DFT results

At the PBE+D3(BJ) level, ordered In$_{0.5}$Ga$_{0.5}$Se$_{0.5}$Te$_{0.5}$ in P3m1 (remark: doubtful: the gap is so narrow that the bands may be crossed or inverted) shows a calculated smallest direct gap of 0.064 eV.
At the vdW-DF level, W$_{2}$CoPtP$_{2}$ in Pmn2$_{1}$ ((001)-plane biaxial strain: -0.5%) shows a density of states within about 0.4 eV of the Fermi energy of 0.615 states/eV per atom.
According to DFT (PBE), manganese ditelluride (MnTe$_{2}$) in Pa$\bar{3}$ has a c$_{44}$ of 20.30 GPa, a maximum atom-resolved spin moment of 3.461 μB, a Voigt-Reuss-Hill Poisson ratio ν$_{VRH}$ of 0.277, an isotropic aggregate V$_{P}$ of 3.396 km/s, a transverse elastic wave velocity in the polycrystal of 1.885 km/s and a Debye temperature Θ$_{D}$ from the average sound velocity of 214.1 K. Measurements on MnTe2 (Pa-3) find an ordered moment of 5 μB (cubic, for Mn, 4.2 K).
According to PBE+D3, AsTe in Fm$\bar{3}$m (+1.6% uniaxial strain parallel to [111]) has a lowest zone-centre optic mode frequency (negative when imaginary) of 139.5 cm-1.
At the r2SCAN meta-GGA level, C40 TaSi2 in P6422 shows a density of states within about 0.2 eV of the Fermi energy of 0.327 states/eV per atom.
At the DFT (PBE) level, Sr$_{3}$Ti$_{2}$HfO$_{9}$ in P4/mmm ((001)-plane biaxial strain: +1.5%) (remark: doubtful) shows a directional harmonic mean hole mass ⟨1/m$_{h}$*⟩⁻¹ of 1.327 m0.
According to HSE06@PBE, LuAP (LuAlO$_{3}$) in C2/m (same cell size and shape as InAlO$_{3}$) has a calculated electronic band gap of 6.21 eV.
At the PET-OMat-S+D3(BJ) (machine-learned potential) level, ordered AlSe$_{0.25}$S$_{0.75}$ in P$\bar{3}$m1 (ordering with P$\bar{3}$m1 symmetry, 17% of pairs unlike) shows a highest Γ-point phonon frequency of the simulation cell of 484.6 cm-1 and an energy per atom referenced to the P3m1 atomic arrangement of 0.199 meV/atom.